First-principles data

With DFT (PBE), we obtain for SrHfZn3CdSb4 (#6) (remark: doubtful: it includes the strain energy of another functional's geometry) an enthalpy of mixing ΔH_mix from the P2/m end members SrHfZn4Sb4 and SrHfCd4Sb4 of 3.518 meV atom⁻¹.